* Eu-doped tetragonal (P42/nmc) Hf₀.₅Zr₀.₅O₂ with Eu on 12.5% of cation sites and compensating vacancies on 3.12% of O sites, zero stress, one Hf₁₄Zr₁₄Eu₄O₆₂ special quasirandom structure (SQS): LDA (remark: not checked against measurements; the tetragonal cell is distorted, and is tetragonal only on average; nearer to cubic than to tetragonal) shortest edge of the pseudocubic cell 5.077 Å, middle edge of the pseudocubic cell 5.087 Å, longest edge of the pseudocubic cell 5.089 Å
* polar orthorhombic (Pca21) ZrO2 with Mg on 6.25% of the cation sites and compensating vacancies on 3.12% of the O sites, clamped to the polar phase's (111) plane at 0% biaxial strain, in its own lowest orientation, one quasi-random Zr30Mg2O62 cell: r²SCAN (remark: not checked against measurements) shortest edge of the pseudocubic cell 5.064 Å, middle edge of the pseudocubic cell 5.108 Å, longest edge of the pseudocubic cell 5.250 Å
* polar Pca2₁ phase of Hf₀.₅Zr₀.₅O₂ with 6.25 cat.% Sn, film constrained in plane to the (111) net of the polar phase, biaxially strained by +2%, own lowest-energy orientation, alloy modeled by one Hf₁₅Zr₁₅Sn₂O₆₄ SQS: LDA (remark: not checked against measurements) shortest edge of the pseudocubic cell 5.033 Å, middle edge of the pseudocubic cell 5.046 Å, longest edge of the pseudocubic cell 5.254 Å
* Ca-doped antipolar orthorhombic Pbca HfO₂ with 6.25% Ca on the cation sites and 3.12% charge-compensating O vacancies on the O sites, film constrained in plane to the (001) net of the polar phase, biaxially strained by 0%, own lowest-energy orientation, alloy modeled by one Hf₃₀Ca₂O₆₂ SQS: LDA (remark: not checked against measurements) shortest edge of the pseudocubic cell 4.981 Å, middle edge of the pseudocubic cell 5.029 Å, longest edge of the pseudocubic cell 5.190 Å
* antipolar orthorhombic (Pbca) ZrO2 with Al on 6.25% of the cation sites and compensating vacancies on 1.56% of the O sites, with the dopants filling adjacent cation planes in turn, normal to the polar phase's c axis, stress-free, Zr30Al2O63 cell: GGA-PBEsol (remark: not checked against measurements) shortest edge of the pseudocubic cell 5.009 Å, middle edge of the pseudocubic cell 5.055 Å, longest edge of the pseudocubic cell 5.217 Å
* antipolar HfO₂ (Pbca) with La at 12.5% of cation sites and 3.12% of O sites left vacant for charge compensation, dopants filling neighbouring cation planes sequentially, planes normal to c of the polar phase, unstrained Hf₂₈La₄O₆₂ supercell: LDA (remark: not checked against measurements) shortest edge of the pseudocubic cell 5.036 Å, middle edge of the pseudocubic cell 5.091 Å, longest edge of the pseudocubic cell 5.191 Å
* polar orthorhombic (Pca21) HfO₂ with Sr on 6.25% of the cation sites and compensating vacancies on 3.12% of the O sites, film constrained in plane to the (001) net of the polar phase, biaxially strained by 0%, own lowest-energy orientation, alloy modeled by one Hf₃₀Sr₂O₆₂ SQS: r²SCAN (remark: not checked against measurements) shortest edge of the pseudocubic cell 5.036 Å, middle edge of the pseudocubic cell 5.110 Å, longest edge of the pseudocubic cell 5.274 Å
* monoclinic (P21/c) ZrO₂ with La on 3.12% and Sc on 3.12% of cation sites and compensating vacancies on 1.56% of O sites, zero stress, one Zr₃₀LaScO₆₃ special quasirandom structure (SQS): HSE (remark: not checked against measurements) shortest edge of the pseudocubic cell 5.162 Å, middle edge of the pseudocubic cell 5.211 Å, longest edge of the pseudocubic cell 5.332 Å
* monoclinic (P21/c) Hf₀.₅Zr₀.₅O₂ where Y occupies 12.5% of the cation sites and F occupies 6.25% of the anion sites, zero stress, one Hf₁₄Zr₁₄Y₄O₆₀F₄ special quasirandom structure (SQS): LDA (remark: not checked against measurements) shortest edge of the pseudocubic cell 5.127 Å, middle edge of the pseudocubic cell 5.178 Å, longest edge of the pseudocubic cell 5.273 Å
* polar orthorhombic (Pca21) Hf0.5Zr0.5O2 with La on 12.5% of the cation sites and compensating vacancies on 3.12% of the O sites, clamped to the polar phase's (001) plane at -2% biaxial strain, in its own lowest orientation, one quasi-random Hf14Zr14La4O62 cell: r²SCAN+rVV10 (remark: not checked against measurements) shortest edge of the pseudocubic cell 5.009 Å, middle edge of the pseudocubic cell 5.182 Å, longest edge of the pseudocubic cell 5.323 Å
* tetragonal (P42/nmc) ZrO2 with Sn on 6.25% of the cation sites, clamped to the polar phase's (111) plane at -2% biaxial strain, in its own lowest orientation, one quasi-random Zr30Sn2O64 cell: r²SCAN+rVV10 (remark: not checked against measurements) shortest edge of the pseudocubic cell 5.071 Å, middle edge of the pseudocubic cell 5.079 Å, longest edge of the pseudocubic cell 5.227 Å
* polar orthorhombic (Pca21) HfO2 with uncompensated vacancies on 3.12% of the O sites, clamped to the polar phase's (111) plane at 0% biaxial strain, in its own lowest orientation, Hf32O62 cell: GGA-PBEsol (remark: not checked against measurements) shortest edge of the pseudocubic cell 5.015 Å, middle edge of the pseudocubic cell 5.022 Å, longest edge of the pseudocubic cell 5.226 Å
* Tb-doped tetragonal (P42/nmc) ZrO₂ with Tb on 18.8% of cation sites and compensating vacancies on 4.69% of O sites, zero stress, one Zr₂₆Tb₆O₆₁ special quasirandom structure (SQS): HSE (remark: not checked against measurements; the tetragonal cell is distorted, and is tetragonal only on average; nearer to cubic than to tetragonal) shortest edge of the pseudocubic cell 5.152 Å, middle edge of the pseudocubic cell 5.159 Å, longest edge of the pseudocubic cell 5.159 Å
* polar orthorhombic (Pca21) HfO2 with Gd on 12.5% of the cation sites and compensating vacancies on 3.12% of the O sites, clamped to the polar phase's (001) plane at -2% biaxial strain, in its own lowest orientation, one quasi-random Hf28Gd4O62 cell: r²SCAN+rVV10 (remark: not checked against measurements) shortest edge of the pseudocubic cell 4.964 Å, middle edge of the pseudocubic cell 5.151 Å, longest edge of the pseudocubic cell 5.294 Å
* polar orthorhombic (Pca21) HfO₂ with Y on 6.25% of the cation sites and compensating vacancies on 1.56% of the O sites, film constrained in plane to the (001) net of the polar phase, biaxially strained by -1%, own lowest-energy orientation, alloy modeled by one Hf₃₀Y₂O₆₃ SQS: r²SCAN+rVV10 (remark: not checked against measurements) shortest edge of the pseudocubic cell 4.984 Å, middle edge of the pseudocubic cell 5.106 Å, longest edge of the pseudocubic cell 5.192 Å
* P42/nmc tetragonal Hf₀.₅Zr₀.₅O₂ containing 3.12% magnesium and 6.25% tantalum on the metal sites, zero stress, one Zr₁₅Hf₁₄Ta₂MgO₆₄ special quasirandom structure (SQS): GGA-PBEsol (remark: not checked against measurements; the tetragonal cell is distorted, and is tetragonal only on average) shortest edge of the pseudocubic cell 5.062 Å, middle edge of the pseudocubic cell 5.063 Å, longest edge of the pseudocubic cell 5.175 Å
* polar orthorhombic (Pca21) HfO₂ with La on 6.25% of the cation sites and compensating vacancies on 1.56% of the O sites, film constrained in plane to the (111) net of the polar phase, biaxially strained by 0%, own lowest-energy orientation, alloy modeled by one Hf₃₀La₂O₆₃ SQS: r²SCAN+rVV10 (remark: not checked against measurements) shortest edge of the pseudocubic cell 5.045 Å, middle edge of the pseudocubic cell 5.095 Å, longest edge of the pseudocubic cell 5.260 Å
* antipolar orthorhombic (Pbca) ZrO2 with N on 3.12% of the anion sites and Cl on 3.12% of the anion sites, unstrained Zr₃₂O₆₀N₂Cl₂ supercell: r²SCAN (remark: not checked against measurements) shortest edge of the pseudocubic cell 5.084 Å, middle edge of the pseudocubic cell 5.133 Å, longest edge of the pseudocubic cell 5.300 Å
* Ag-doped tetragonal (P42/nmc) HfO₂ with Ag on 6.25% of cation sites and compensating vacancies on 4.69% of O sites, zero stress, one Hf₃₀Ag₂O₆₁ special quasirandom structure (SQS): r²SCAN+rVV10 (remark: not checked against measurements; the tetragonal cell is distorted, and is tetragonal only on average) shortest edge of the pseudocubic cell 5.084 Å, middle edge of the pseudocubic cell 5.087 Å, longest edge of the pseudocubic cell 5.128 Å
* polar orthorhombic (Pca21) ZrO₂ with Ba on 6.25% of the cation sites and compensating vacancies on 3.12% of the O sites, film constrained in plane to the (001) net of the polar phase, biaxially strained by +2%, own lowest-energy orientation, alloy modeled by one Zr₃₀Ba₂O₆₂ SQS: r²SCAN (remark: not checked against measurements) shortest edge of the pseudocubic cell 5.035 Å, middle edge of the pseudocubic cell 5.173 Å, longest edge of the pseudocubic cell 5.438 Å
* La,V co-doped antipolar orthorhombic Pbca HfO₂ with 6.25% La and 6.25% V on the cation sites, zero stress, one Hf₂₈La₂V₂O₆₄ special quasirandom structure (SQS): GGA-PBEsol (remark: not checked against measurements) shortest edge of the pseudocubic cell 5.017 Å, middle edge of the pseudocubic cell 5.072 Å, longest edge of the pseudocubic cell 5.230 Å
* polar orthorhombic (Pca21) ZrO₂ with Ca on 6.25% of the cation sites and compensating vacancies on 3.12% of the O sites, film constrained in plane to the (001) net of the polar phase, biaxially strained by 0%, own lowest-energy orientation, alloy modeled by one Zr₃₀Ca₂O₆₂ SQS: r²SCAN (remark: not checked against measurements; the best-oriented polar phase is strongly distorted) shortest edge of the pseudocubic cell 5.101 Å, middle edge of the pseudocubic cell 5.147 Å, longest edge of the pseudocubic cell 5.239 Å
* antipolar orthorhombic (Pbca) HfO2 with Eu on 12.5% of the cation sites and compensating vacancies on 3.12% of the O sites, stress-free, one quasi-random Hf28Eu4O62 cell: r²SCAN (remark: not checked against measurements) shortest edge of the pseudocubic cell 5.068 Å, middle edge of the pseudocubic cell 5.136 Å, longest edge of the pseudocubic cell 5.269 Å
* antipolar orthorhombic (Pbca) Hf0.5Zr0.5O2 with Sc on 12.5% of the cation sites and Mo on 6.25% of the cation sites, stress-free, one quasi-random Hf13Zr13Sc4Mo2O64 cell: LDA (remark: not checked against measurements) shortest edge of the pseudocubic cell 4.950 Å, middle edge of the pseudocubic cell 5.000 Å, longest edge of the pseudocubic cell 5.175 Å